Simulation summary

Within r²SCAN, Cd on SiGe(110) is found to have an interfacial energy of 0.732 J/m².
Within r²SCAN, TiSi2 on CdZnTe2(001) is found to have an interfacial energy of 1.18 J/m².
Within r²SCAN, Nb on BeTe(110) is found to have an interfacial energy of 0.349 J/m².
a film of Sr₅Ge₃ on Ge(111) was studied in r²SCAN, where its interfacial energy equals 0.133 J/m².
a film of NbSi₂ on InGaAs₂(110) was studied in r²SCAN, where its interfacial energy equals 1.50 J/m².
Within r²SCAN, a film of Mo₃Si on GaAs(110) is found to have an interfacial energy of 1.59 J/m².
a film of TiSi on Ge(111) was studied in r²SCAN, where its interfacial energy equals 0.714 J/m².
Cu on GaAs(001) was studied in r²SCAN, where its interfacial energy equals 1.27 J/m².
Within r²SCAN, CrSi on InGaP2(001) is found to have an interfacial energy of 1.53 J/m².
Within r²SCAN, a film of Ta₂Si on Si(111) is found to have an interfacial energy of 1.48 J/m².
Within r²SCAN, a film of Tm on GaP(100) is found to have an interfacial energy of -3.23 J/m².
Within r²SCAN, a film of Sc on AlAs(110) is found to have an interfacial energy of -1.77 J/m².
Within r²SCAN, LaSi2 on InAlP2(001) is found to have an interfacial energy of -0.137 J/m².
Within r²SCAN, a film of Na on CdSe(0001) is found to have an interfacial energy of -2.69 J/m².
a film of Pd on BP(110) was studied in r²SCAN, where its interfacial energy equals -0.175 J/m².
Within r²SCAN, Sr5Si3 on Si(110) is found to have an interfacial energy of 0.580 J/m².
a film of K on BeTe(001) was studied in r²SCAN, where its interfacial energy equals -1.79 J/m².
a film of Rh₂Si on Si(111) was studied in r²SCAN, where its interfacial energy equals 0.288 J/m².
Within r²SCAN, a film of Ba on SiGe(110) is found to have an interfacial energy of -0.500 J/m².
Yb on InAlAs2(110) was studied in r²SCAN, where its interfacial energy equals -2.93 J/m².
CoSi on SiGe(110) was studied in r²SCAN, where its interfacial energy equals 1.68 J/m².
HfSi on Ge(110) was studied in r²SCAN, where its interfacial energy equals 1.14 J/m².
Within r²SCAN, a film of CoSi₂ on InP(100) is found to have an interfacial energy of 1.47 J/m².
Within r²SCAN, a film of Pd₂Si on Ge(110) is found to have an interfacial energy of 0.732 J/m².
CoSi2 on CdTe(110) was studied in r²SCAN, where its interfacial energy equals 1.36 J/m².
Within r²SCAN, a film of Os on GaAs(110) is found to have an interfacial energy of 1.99 J/m².
Within r²SCAN, a film of Ti on Si(100) is found to have an interfacial energy of -1.35 J/m².
a film of Sc₃Si₅ on InAs(110) was studied in r²SCAN, where its interfacial energy equals -0.0655 J/m².
a film of V₃Si on ZnTe(001) was studied in r²SCAN, where its interfacial energy equals 1.44 J/m².
Within r²SCAN, a film of Al on CdTe(001) is found to have an interfacial energy of 0.775 J/m².
Within r²SCAN, a film of Rh₂Si on AlAs(110) is found to have an interfacial energy of 0.616 J/m².
a film of Y₃Si₅ on Ge(100) was studied in r²SCAN, where its interfacial energy equals -0.0161 J/m².